dissociation of adsorbed Al(CH3)3 into adsorbed Al(CH3)2 and CH3 on Al-terminated RuAl(100) with 13.0 preadsorbed F atoms per nm², surface cell area 1.07 nm² by rev-vdW-DF2 (remark: the surface itself rearranges; the layer rearranges into a higher form than its reference, and a lower one may exist; an earlier saddle may be higher) -> Al-C separation at the saddle point for the dissociating bond 3.19 Å, imaginary frequency of the transition state (magnitude, rigid slab) 44 cm^-1, net QTAIM charge on the adsorbate in the transition state 0.25 e, ZPE(TS) − ZPE(reactant state) 0.00 eV
Al(C2H5)3* → Al(C2H5)2* + C2H5* over Al3Sc(111) terminated by Al and Sc, Cl precoverage 6.9 nm⁻², surface cell area 1.16 nm² by rev-vdW-DF2 (remark: the layer rearranges into a higher form than its reference, and a lower one may exist) -> Al-C separation at the saddle point for the dissociating bond 2.81 Å, imaginary frequency of the transition state (magnitude, rigid slab) 67 cm^-1, net QTAIM charge on the adsorbate in the transition state -0.45 e, ZPE(TS) − ZPE(reactant state) 0.05 eV
the reaction Al(C2H5)(acac)* → Al(acac)* + C2H5* on Al/Cu-terminated θ-CuAl2(101), acac: acetylacetonate by rev-vdW-DF2 -> Al-C separation at the saddle point for the dissociating bond 2.54 Å, imaginary frequency of the transition state (magnitude, rigid slab) 80 cm^-1, net QTAIM charge on the adsorbate in the transition state -1.00 e, ZPE(TS) − ZPE(reactant state) -0.04 eV
the reaction Al(CH3)3* → Al(CH3)2* + CH3* on Al/Rh-terminated RhAl(110) precovered with 7.9 CH3 per nm², 1.01 nm² cell by rev-vdW-DF2 (remark: the barrier may be too high, as the path starts above the reactants' lowest state) -> Al-C separation at the saddle point for the dissociating bond 2.15 Å, imaginary frequency of the transition state (magnitude, rigid slab) 214 cm^-1, net QTAIM charge on the adsorbate in the transition state 0.15 e, ZPE(TS) − ZPE(reactant state) 0.05 eV
decomposition of Al(CH3)2Cl* to Al(CH3)Cl* + CH3* on CH2CHCH2-covered Al/Co-terminated CoAl(110) at 3.3 CH2CHCH2/nm², surface cell area 0.91 nm² by rev-vdW-DF2 (remark: the barrier may be too high, as the path starts above the reactants' lowest state; the saddle has no imaginary mode on a rigid slab) -> Al-C separation at the saddle point for the dissociating bond 3.10 Å, net QTAIM charge on the adsorbate in the transition state 0.19 e, ZPE(TS) − ZPE(reactant state) 0.02 eV
elementary step AlH2(CH2CHCH2)* + * → AlH2* + CH2CHCH2* on Al-terminated Ni2Al3(10-11) by rev-vdW-DF2 (remark: the barrier may be too low, as DFT didn't follow the whole path) -> Al-C separation at the saddle point for the dissociating bond 2.65 Å, imaginary frequency of the transition state (magnitude, rigid slab) 60 cm^-1, net QTAIM charge on the adsorbate in the transition state -2.28 e, ZPE(TS) − ZPE(reactant state) -0.07 eV
reaction Al(Me-amd)(CH3)2* → Al(Me-amd)(CH3)* + CH3* on Al-terminated NiAl(100), Me-amd: N,N'-dimethylacetamidinate by rev-vdW-DF2 (remark: close to its periodic image, so may depend on the cell's size) -> Al-C separation at the saddle point for the dissociating bond 3.57 Å, imaginary frequency of the transition state (magnitude, rigid slab) 107 cm^-1, ZPE(TS) − ZPE(reactant state) -0.04 eV
the reaction Al(C2H5)3* → Al(C2H5)2* + C2H5* on Al-terminated Al3Ta(110) precovered with 17.2 Al per nm², 1.4 nm² cell by rev-vdW-DF2 (remark: the surface itself rearranges) -> Al-C separation at the saddle point for the dissociating bond 3.12 Å, imaginary frequency of the transition state (magnitude, rigid slab) 35 cm^-1, ZPE(TS) − ZPE(reactant state) 0.00 eV